First-principles data

[HISS] an In vacancy near the interface of Al2O3 on cation-terminated In0.5Ga0.5As(001), 0.3 Å into the In0.5Ga0.5As from interface 2, the lower cation-terminated (001) face of In0.5Ga0.5As against Al2O3, at a site bonded to 2 As + 3 O (remark: one site in one model; one charge is only metastable; the defect moves or rebonds away from this site; includes a wider rearrangement of the stack; not converged with the cell's size; the same calculation in HSE06 missed its lab check): transition level above valence band of In0.5Ga0.5As (+2/+1) = -0.59 eV, transition level above valence band of In0.5Ga0.5As (+1/0) = 0.89 eV